DFT results

We ran r²SCAN+rVV10 on Ta9NbSeS3 (P4mm) and found that its interband ε2 (0.5 eV) is 87, its interband ε2 (0.75 eV) is 54, its interband ε2 (1 eV) is 35, its interband ε2 (1.25 eV) is 30, its interband ε2 (1.5 eV) is 28 and its interband ε2 (2 eV) is 21.
When HfNi4Al (F-43m) is calculated with DFT-r2SCAN, the interband ε2 (3 eV) is 18 and the interband ε2 (5 eV) is 12.
We ran DFT-r2SCAN on Fe3Co4Ga (P4/mmm) and found that its interband ε2 (0.5 eV) is 29, its interband ε2 (0.75 eV) is 15, its interband ε2 (1 eV) is 13, its interband ε2 (1.25 eV) is 23, its interband ε2 (1.5 eV) is 26 and its interband ε2 (2 eV) is 24.
We ran DFT-r2SCAN on Y6C3OS2 (C2/m) and found that its interband ε2 (0.5 eV) is 6.7, its interband ε2 (0.75 eV) is 8.1, its interband ε2 (1 eV) is 7.6, its interband ε2 (1.25 eV) is 7.1, its interband ε2 (1.5 eV) is 6.8 and its interband ε2 (2 eV) is 7.1.
When Pd3CuSb (P21/m) is calculated with DFT-r2SCAN, the interband ε2 (3 eV) is 9.7 and the interband ε2 (5 eV) is 6.6.
When Cu2S (Imm2) is calculated with DFT-r2SCAN, the interband ε2 (0.5 eV) is 4.5, the interband ε2 (0.75 eV) is 2.7, the interband ε2 (1 eV) is 2.1, the interband ε2 (1.25 eV) is 1.9, the interband ε2 (1.5 eV) is 1.9 and the interband ε2 (2 eV) is 2.2.